First-principles data

Formula & Case & Method & Remark & Passivation reaction energy (negative if exothermic) exchanging atoms with grey As and Si (Fermi level at mid-gap of amorphous Si3N4) [eV] \\
\hline
Si dangling bond (backed by two N and one O) with As in place of the Si near the interface of SiO2 on Si3N4 & 0.7 Å into the amorphous Si3N4 from interface 2 & HSE06 hybrid DFT & one site in one model; not checked against measurements & 1.03 \\